Calculated properties

We ran HSE06 on Ag2NaF6 [C2/c, monoclinic] and found that its ΔH_f is -1.47 eV atom⁻¹.
When BiY2O5 [Immm, orthorhombic] is calculated with r²SCAN+rVV10, the average volume per atom is 14.8 Å³ per atom.
We ran r²SCAN+rVV10 on ZnCu2SiTe4 [Pmn21, orthorhombic] and found that its average volume per atom is 26.2 Å³ per atom.
When the (010) surface of Nb10V14GaSn7H2 [Cmmm] is calculated with PBEsol, the surface energy γ is 2.07 J m-2.
We ran r²SCAN+rVV10 on GeSiN2S [P-1, triclinic] and found that its theoretical density is 3.59 g/cm³, its energy relative to competing phases is 144 meV atom⁻¹ and its crystal binding energy relative to isolated atoms is 4.96 eV atom⁻¹.
When Bi2RuO6 [C2/c] is calculated with r²SCAN, the maximum local magnetic moment is 1.38 μ_B, the magnetisation μ_0M is 0.00 T and the energy advantage of parallel spin alignment over the best alternative arrangement is -146 meV per magnetic atom.
We ran r²SCAN on GaMn3B [Pm-3m, cubic] and found that its ΔH_f is -0.14 eV atom⁻¹.
We ran r²SCAN on Si8C7ONH [R3m] and found that its theoretical density is 2.99 g/cm³ and its crystal binding energy relative to isolated atoms is 6.16 eV atom⁻¹.
When Tl2Ti [C2/m, monoclinic] (spin-unpolarized) is calculated with optB86b-vdW, the theoretical density is 11.10 g/cm³ and the DOS at E_F is 0.579 per eV per atom.
We ran r²SCAN on Bi2TeO6 [Cmce] and found that its calculated band gap E_g is 2.04 eV.
When Zn3Ba3N4 [Cm, monoclinic] (spin-unpolarized) is calculated with r²SCAN, the ΔH_f is -0.37 eV atom⁻¹.
We ran r²SCAN on Ag2Mg [Cmcm, orthorhombic] (spin-unpolarized) and found that its ΔH_f is -0.15 eV atom⁻¹.
We ran PBEsol on Co3CrZr4As4 [Pm, monoclinic] and found that its ΔH_f is -0.89 eV atom⁻¹.
We ran r²SCAN+D4 on TeS2 (tellurium disulfide) [C2, monoclinic] and found that its ΔH_f is 0.06 eV atom⁻¹.
We ran r²SCAN on NiAs-type titanium arsenide [P63/mmc, hexagonal] and found that its theoretical density is 5.78 g/cm³, its crystal binding energy relative to isolated atoms is 4.83 eV atom⁻¹ and its DOS at E_F is 0.799 per eV per atom.
We ran r²SCAN on BeP2S6 [Fdd2] and found that its average volume per atom is 21.1 Å³ per atom.